DFT results

RPBE run on SnSiGe4N8 (space group #6) (remark: doubtful: it includes the strain energy of another functional's geometry) finished: SnGe2N4–SiGe2N4 mixing energy (P21/m endmembers as reference) = 47.28 meV atom⁻¹